DFT results

When N at a vacancy of Pd near Pd on Al's site in Pd2Al3 (space group P-3m1) (replacing one 1a Al atom) is calculated with RPBE (remark: not checked against measurements; probably only metastable against splitting into two defects), the formation energy relative to that of interstitial N next to a vacancy of Al, vacancy on the 1an Al site is -0.19 eV. When the recoil ejection of Ga from the surface of pristine In0.5Ga0.5As(110) (50° off-normal (outward) kick at a random open azimuth on the Ga atom 0.84 Å under the highest atom, 3-fold Ga-As bonded to the surface, 1.46 nm² surface cell at 0 K) is calculated with r2SCAN molecular dynamics (remark: not checked against measurements; it passes close to another atom; a weaker kick sends it skimming sideways, and might free it in the end), the E_th for recoil ejection is 11.1 eV and the ratio of the threshold recoil energy T_th to the fixed-atom removal energy E_rem is 1.90.